alpha-alumina, rhodium interstitial, charge +2, spin 1/2, about Ci symmetry, nucleus: Al with 6 O at 1.82 to 1.99 Å, 3.73 Å from the atom with the most spin, mean of 2 alike | PBEsol on HSE06 geometries (remark: the isotropic part lacks core polarization) | ²⁷Al isotropic hyperfine coupling constant 10.7 MHz | ²⁷Al anisotropic hyperfine constant b (A∥ = a + 2b) 1.27 MHz
Si(111) with hydrogen termination, reaction Cl(g) + H* → HCl(g) (abstraction by a radical) at a surface Si atom, periodic cell with a 1.15 nm² cross section | r2SCAN+rVV10 (remark: a state is metallic, and so sensitive to the k-mesh; its k-points omit Γ, so the gap may be too wide; other bonds change too) | computed band gap of the thin slab at the transition state (surface states included) 0.05 eV
aqueous species Ni(C2H2N3)(C2H3N3)(H2O)4⁺, octahedral, triplet, ligand bound by 2 ring N, protonated at ring N; ligand, in any protonation state: 1,2,4-triazole | B3LYP-D4/C-PCM with 12 explicit outer waters | mean nickel–ring nitrogen bond length 2.065 Å | d_avg(Ni–OH₂) 2.136 Å | number of hydrogen bonds accepted from the solute by outer-shell water molecules 7 | number of hydrogen bonds donated to the solute by outer-shell water molecules 7
the reactant complex of the gas-phase ligand exchange SiH(N(CH3)2)3 + BH3 → SiH2(N(CH3)2)2 + BH2N(CH3)2, singlet | ωB97M-V//ωB97X-D3(BJ) (remark: not checked against measurements) | H − H(separated reactants) at 298 K -125.7 kJ/mol
monoclinic zirconia, gallium dopant on a zirconium site, charge +1, spin 1, about C1 symmetry, nucleus: Zr with 7 O at 2.06 to 2.27 Å, 3.72 Å from the atom with the most spin | HSE06 hybrid DFT (remark: a lower, rearranged state exists; the sign means little, as η is near 1) | e²qQ/h (⁹¹Zr) 37.1 MHz | asymmetry parameter of the electric-field-gradient (EFG) tensor 0.95
clean amorphous InGaZnO4 surface, C atom (in a molecule with no bond to the surface; bonded to 3 H and Si; C-Si 1.90 Å) of intact adsorbed SiMe4, surface coverage 0.86 nm⁻² | r2SCAN on r2SCAN+rVV10 geometries (remark: one small patch, and a learned potential made the glass) | Bader effective charge of carbon in the ground state -0.73 e | Bader charge on C in the core-hole state, including the charge of the hole -1.43 e | increase in the adsorbate's Bader electron population with the core hole (an overestimate of the charge transfer) 0.14
2×1-reconstructed Si(100) surface with each dimer atom capped by a single hydrogen atom, reaction Si-H* + Ge(NMe2)4 → Si-Ge(NMe2)3* + HNMe2 (ligand exchange on a hydrogen-ended surface), periodic cell with a 1.18 nm² cross section | HSE06-D3(BJ)//r2SCAN+rVV10 with a ωB97M-V cluster correction (remark: not checked against measurements) | reactant adsorption energy (negative if bound) -0.73 eV | reaction energy after byproduct desorption, relative to the separated reactants -0.75 eV | reaction energy ΔE from non-interacting reactants to adsorbed products, desorption not included -1.10 eV | ΔE for desorption of the volatile product 0.35 eV
La/P co-substituted Pca2₁ Hf0.5Zr0.5O2 (La on 3.12% of cation sites, P on 3.12% of cation sites), stress-free, Hf15Zr15LaPO64 SQS supercell, one configuration | r2SCAN meta-GGA (remark: not checked against measurements) | direction-averaged optical permittivity 4.79
β-Si3N4 (space group P63/m), C on Si's site next to Ge on Si's site, charge -1, spin 1/2, about C1 symmetry, nucleus: Si with 4 N at 1.72 to 1.74 Å, 2.49 Å from the atom with the most spin | DD-PBE0 on HSE06 geometries | net unpaired spin inside the atomic Voronoi polyhedron 0.034 electrons
Ag diffusion along the bcc Mo Σ3[1-10](111) STGB | r2SCAN meta-GGA (remark: this method missed its lab check) | energy of substitutional Ag relative to the lowest-energy Ag configuration there 0.00 eV | ΔE(Ag_Mo–V_Mo) vs. the lowest-energy Ag configuration there 0.93 eV | relative stability of the Ag interstitial/interstitialcy (energy above the lowest-energy Ag state there) 1.08 eV
zinc blende gallium arsenide, gold dopant on a gallium site, charge 0, spin 1, about C3v symmetry, nucleus: Au with 4 As at 2.47 to 2.53 Å, part of the defect and with the most spin | HSE06 hybrid DFT (remark: transition-metal guests' couplings missed their lab check; the ground state is unsure; sensitive to the k-mesh; the orbital term is left out, and may be large) | smallest-magnitude principal value of the ¹⁹⁷Au hyperfine tensor -40.2 MHz | intermediate-magnitude principal value of the ¹⁹⁷Au hyperfine tensor -40.2 MHz | A(¹⁹⁷Au) principal value (largest in magnitude) -58.4 MHz | core-polarization contribution to the isotropic ¹⁹⁷Au hyperfine coupling -15.7 MHz
amorphous Ga-Zn oxide (Ga:Zn = 5:1), Ga atom (bonded to 5 O; 3.86 Å from the defect) at an O vacancy (charge 0; the missing O was bonded to 2 Ga and 1 Zn; nearest metals Ga at 1.3 Å, Zn at 1.8 Å, Ga at 2.4 Å, Ga at 2.9 Å and Zn at 3.5 Å) | r2SCAN meta-GGA (remark: not checked against measurements; a learned potential made the glass; with the core hole its sign may differ) | ΔEB(Ga 1s, initial state) with respect to the pristine-film Ga average 0.05 eV | Ga 1s binding energy shift in the initial-state approximation, relative to the same atom without the defect -0.11 eV
hydroxylated monoclinic HfO2(-111), with 2.3 terminal OH and 2.3 bridging OH per nm², N atom (in C12H30N4W; bonded to 2 C and W, and to Hf of the surface; N-C 1.47 Å, N-W 2.14 Å, N-surface Hf 2.43 Å) of reacted W(NtBu)2(NMe2)2 (turned into C12H31N4OW (with OH from the slab, on Hf and O)), coverage 0.57 per nm² | r2SCAN on r2SCAN+rVV10 geometries (remark: other products may be lower) | Bader effective charge of nitrogen in the ground state -1.24 e | Bader charge on N in the core-hole state, including the charge of the hole -1.19 e | increase in the adsorbate's Bader electron population with the core hole (an overestimate of the charge transfer) 0.21
one Sr atom on free-standing monolayer 1H-WS2 with two neighbouring S vacancies in the upper face, where it lands from above | r2SCAN+rVV10 | net Bader charge of Sr 1.50 e | μ_Sr (Hirshfeld) 0.00 μB | total spin magnetic moment 0.0 μB | minimum Sr–S distance 3.03 Å | minimum Sr–W distance 3.25 Å
polar orthorhombic (Pca21) Hf0.5Zr0.5O2 with Lu on 6.25% of the cation sites and compensating vacancies on 1.56% of the O sites, (001) film at +2% biaxial strain, one quasi-random Hf15Zr15Lu2O63 cell, uniform polarization reversal with the polar and spacer layers swapping roles | HSE06 on r2SCAN+rVV10 geometries (remark: not checked against measurements; the path passes a structure below both polar states; may be too low, as this method's own top may lie elsewhere) | energy barrier for polarization reversal 8.8 meV per formula unit
bare NiAl(110), ordered monolayer of the phosphonic acid C18H39O3P (R-PO(OH)2 → RPO3H* + ½ H2, R = octadecyl) | r2SCAN+rVV10 on rev-vdW-DF2 geometries (remark: this kind of calculation missed its lab check) | surface coverage giving the lowest energy per molecule, out of 3.46 and 4.33 4.33 molecules/nm²
perovskite BaTiO3 with 1 Zn substituting for Ti and 1 O vacancy per 8 formula units, minimum-energy arrangement among those tried, cell and ions relaxed to zero stress, Cm, pseudocubic directions a ≤ b ≤ c, single-domain state, fixed cell, 0 K | r2SCAN+rVV10 with PBEsol's Born charges and ε∞ (remark: this method missed its lab check; seems to include a switch that may be irreversible; the cell is polar, so this may be a frozen ferroelectric's response) | b-axis relative permittivity between −1 and +1 MV/cm 186 | polarization change ΔP along b under a field of 1 MV/cm applied in the stiffer sense 5.09 μC/cm2 | energy storage density at 1 MV/cm along b, in the stiffer direction 2.28 J/cm³ | electric-field-induced polarisation under 1 MV/cm in the more polarisable sense of the b axis 27.67 μC/cm2 | ESD at 1 MV/cm along b (softer bias polarity) 2.54 J/cm³
a-SiOₓ (x = 1.75, Si40O70 model), reaction Si-O + HBr → Si-Br + H-O of one molecule with one Si-O bond, at one Si–O bond (1.65 Å) chosen for its low-lying transition state, where the attacked Si has 3 O and 1 Si neighbors and the leaving O has 2 Si neighbors and a bond angle of 135° | r2SCAN+rVV10 (remark: this method missed its lab check on reaction energies; the glass is a bond-switching model) | ΔGr (T = 25 °C, pi = 1 bar for every gas) 0.42 eV | ΔGr (T = 400 °C, pi = 1 bar for every gas) 0.99 eV | ΔGr (T = 900 °C, pi = 1 bar for every gas) 1.73 eV
the gas-phase dissociative electron attachment e⁻ + MgCp(OtBu) → Mg(OtBu)⁻ + Cp | B2GP-PLYP-D3(BJ)//ωB97X-D3(BJ) (remark: not checked against measurements) | thermodynamic threshold (T = 0 K) 2.38 eV
amorphous Ga-Zn-O with Ga:Zn = 1:5, Zn atom (with a share of the trapped electrons; neighbours O at 1.92 and 2.05 Å; nearest metal Zn at 2.41 Å; 1.84 Å from the defect) at an O vacancy holding one H (charge -1; as H on metal; the missing O was bonded to 4 Zn; nearest metals Zn at 1.6 Å, Zn at 1.8 Å, Zn at 1.8 Å, Zn at 2.5 Å and Zn at 3.4 Å) | HSE06 ΔSCF on r2SCAN geometries (remark: not checked against measurements; a learned potential made the glass; metals trap two of the electrons, and in HSE06 such forms are almost never as stable as charge +1; without the cell's charged background, about 0.2 eV higher per unit of positive charge) | ΔBE(Zn 2p) relative to the Zn mean in the defect-free film 0.12 eV
low quartz (silica), defect pair of the oxygen self-interstitial and a phosphorus dopant on a silicon site, net magnetization 1 μB (q = 0), 0 μB (q = -1), metastable geometry for q = 0 | HISS (remark: one vibration describes it poorly; such values missed their lab check) | Huang-Rhys parameter for charge state 0, from the relaxed geometry of charge state -1 63 | effective phonon energy ħΩ in charge state 0, along the 0/-1 configuration coordinate 31 meV | Huang-Rhys parameter for charge state -1, from the relaxed geometry of charge state 0 44 | effective phonon energy ħΩ in charge state -1, along the 0/-1 configuration coordinate 48 meV | emission FWHM at 0 K for electron capture in charge state 0 0.61 eV | photoluminescence linewidth at 0 K for recombination of a valence-band hole with the defect in charge state -1 0.61 eV
F-43m BAs with [C_B] = 1.1×10²¹ cm⁻³ (3.12% of B sites), non-SOC calculation, ordered array of neutral impurities, host at its undoped r2SCAN lattice constants | HSE06 on r2SCAN geometries (remark: this method missed its lab check) | computed change in the gap between the host-like VBM and CBM on doping -0.068 eV
N on Si's site near the interface of pseudomorphic Si0.75Ge0.25 on Si(001), depth 3.1 Å in Si0.75Ge0.25 from interface 1, 4 Si nearest neighbours | HSE06 hybrid DFT (remark: one site in one model) | total spin moment in charge state -1 0.00 μB | shortest bond distance from the N atom, to a neighbouring Si, charge state -1 1.810 Å | Q(N) from IAO analysis, charge state -1 -0.99 e
an extra Mo atom in amorphous Sc2O3, Fermi level at mid-gap | r2SCAN meta-GGA (remark: not checked against measurements; a learned potential made the glass) | equilibrium charge state 4 e
bare GeO2 rutile (110), etch step HF(g) → F (on 1 Ge) + H (on 1 O) (HF splitting its H-F bond, starting over Ge and O), periodic slab with a lateral area of 1.07 nm² | HSE06-D3(BJ)//r2SCAN+rVV10 (remark: sensitive to the slab's thickness) | computed energy gap Eg of the thin slab with its surface states prior to the reaction 3.49 eV | slab HOMO energy vs. vacuum before the reaction step -9.17 eV | LUMO level of the slab before the etch step (E_vac = 0) -5.68 eV | computed electronic band gap of the product-adsorbed thin slab, with surface states included 3.54 eV
amorphous Ga-Zn-O with Ga:Zn = 1:1, Ga atom (bonded to 4 O; 3.38 Å from the defect) at an O vacancy holding one H (charge +1; as H on metal; the missing O was bonded to 2 Ga and 1 Zn; nearest metals Ga at 1.5 Å, Ga at 2.1 Å, Zn at 2.3 Å, Ga at 3.3 Å and Ga at 3.4 Å) | r2SCAN meta-GGA (remark: not checked against measurements; a learned potential made the glass; without the cell's charged background, about 0.2 eV higher per unit of positive charge; with the core hole its sign may differ) | ΔEB(Ga 1s, initial state) with respect to the pristine-film Ga average 0.75 eV | Ga 1s binding energy shift in the initial-state approximation, relative to the same atom without the defect 0.12 eV
an As dangling bond (backed by one As, one Ga and one In) near the interface of Al2O3 on As-terminated In0.5Ga0.5As(001), 1.4 Å into the In0.5Ga0.5As from interface 2, the lower As-terminated (001) face of In0.5Ga0.5As against Al2O3, total charge 0, reaction: As-H + H′2 → As-H′ + HH′ | r2SCAN meta-GGA (remark: one path at one site in one model; an end point may not be fully relaxed; the path dips below its start; not checked against measurements) | energy of reaction (final minus initial state) 0.00 eV
amorphous In-Ga-Zn-O (In:Ga:Zn = 3:2:1), O atom (neighbours Ga at 1.85 Å (which has 4 O), Zn at 1.95 Å (4 O), In at 2.16 Å (5 O)), defect-free quenched configuration #1, spectral broadening 1 eV, measured ZnO peak used as the energy calibration standard | r2SCAN with a full core hole (remark: such values missed their lab check; a learned potential made the glass) | O K-edge absorption threshold (taken at a cross-section of 0.25 Mb) 531.50 eV | spectral centroid Ec of the oxygen K-edge absorption in the range 528 to 548 eV 538.53 eV | energy of the 1st of 4 peaks in the oxygen K-edge X-ray absorption spectrum 534.3 eV | O K-edge XAS peak position (peak 2 of 4) 538.1 eV | photon energy at the 3rd of 4 O K-edge absorption maxima 540.0 eV | X-ray absorption peak energy Ep (O K edge, 4th of 4 peaks) 545.3 eV
reaction Ni(CH2CHCH2)(Cp)* → Ni(CH2CCH2)(Cp)* + H* on Si-terminated NiSi2(111) precovered with 5.2 CH3 per nm², simulation cell of 1.15 nm² in the surface plane | RPBE//rev-vdW-DF2 (remark: DFT didn't follow the whole path) | energy of the activated complex relative to the reactant in the gas phase 3.36 eV
gaseous GeCl3(hfac), name: trichloro(hexafluoroacetylacetonato)germane | binary-encounter-Bethe (BEB) theory on Hartree-Fock orbitals with an ωB97M-V threshold (remark: not checked against measurements) | total ionization cross section at an incident electron energy of 12 eV 0.136 Å² | total ionization cross section at an incident electron energy of 15 eV 1.12 Å² | total ionization cross section at an incident electron energy of 20 eV 4.76 Å² | total ionization cross section at an incident electron energy of 30 eV 12.5 Å² | total ionization cross section at an incident electron energy of 50 eV 20.9 Å² | total ionization cross section at an incident electron energy of 70 eV 24.0 Å²
wurtzite aluminum nitride (space group P63mc), defect pair of a magnesium dopant on an aluminum site and a lithium dopant on an aluminum site, charge 0, spin 3/2, about Cs symmetry, nucleus: Al with 4 N at 1.86 to 1.89 Å, 1.86 Å from the atom with the most spin, mean of 2 alike | r2SCAN on HSE06 geometries (remark: the isotropic part lacks core polarization) | ²⁷Al isotropic hyperfine coupling constant -9.30 MHz | ²⁷Al anisotropic hyperfine constant b (A∥ = a + 2b) 0.34 MHz
SiH3Cl* → SiH3* + Cl* step on Ni-terminated δ-Ni2Si(100), indexed with b < a < c, at an Si precoverage of 13.4 nm⁻², simulation cell of 1.05 nm² in the surface plane | rev-vdW-DF2 (remark: this method missed its lab check on clean surfaces' barriers; it binds differently on the clean surface) | TS energy shift, covered minus clean surface, gas-referenced 1.40 eV